DFT results

HISS+SOC predicts that BaRh2GeAs (I4mm) (+1.5% biaxial strain in the (001) plane) has a computed bandgap of 0.00 eV.

HSE06 predicts that AgIrCu (#129) has a computed bandgap of 0.00 eV.